Computed values

| Crystal | Case | Theory | Remark | log10 of the net turnover frequency in s⁻¹ at 150 °C, neglecting competing reactions | log10 of the net turnover frequency in s⁻¹ at 250 °C, neglecting competing reactions | log10 of the net turnover frequency in s⁻¹ at 350 °C, neglecting competing reactions | log10 of the net turnover frequency in s⁻¹ at 450 °C, neglecting competing reactions |
|---|---|---|---|---|---|---|---|
| amorphous HfO2 with 6.7 OH per nm² | reaction acetone → acetone* (bound by its C and its O), 1.19 nm² cell, gas at 10 Pa | transition-state theory on optB88-vdW//r²SCAN+rVV10 | r2SCAN+rVV10 missed its lab check on sticking probabilities; one patch of a glass that a learned potential made; the product can fall back, so it assumes a further step that takes 1 s; with estimated vibrations | -10.2 | -11.2 | -11.8 | -12.3 |